DFT results

LDA run on Ni₂RhSc in P4/mmm finished: net magnetization = 0.00 μ_B/atom
r2SCAN+rVV10 run on CoMnP₄ in P2/m finished: net magnetization = 0.16 μ_B/atom
r2SCAN+rVV10 run on stannite-type CuInMn₂Se₄, -2.25% biaxial strain in the (001) plane, other dimensions held finished: net magnetization = 0.00 μ_B/atom
PBEsol run on CuRh in P4/mmm finished: net magnetization = 0.20 μ_B/atom
HSEsol run on CoPtRh₂ in I-4m2 finished: net magnetization = 0.82 μ_B/atom
AM05+SOC run on AgCuFe₂O₄ in P-6m2 finished: net magnetization = 0.26 μ_B/atom
HSEsol run on Sr2TiRuO6 in Fm-3m finished: net magnetization = 0.20 μ_B/atom
r2SCAN+SOC run on BaH₆Ir in R-3m finished: net magnetization = 0.09 μ_B/atom
LDA run on Au₅Cr₂Ir in I4/mmm finished: net magnetization = 0.99 μ_B/atom
PBE0 run on Ba2MnTeO6 in Fm-3m, +0.75% biaxial strain in the (001) plane (remark: not the ground state) finished: net magnetization = 0.50 μ_B/atom
r2SCAN run on SeTiY in P4/nmm finished: net magnetization = 0.27 μ_B/atom
vdW-DF2 run on HfMnO₃ in R-3, on the lattice of MnPtO3 finished: net magnetization = 0.00 μ_B/atom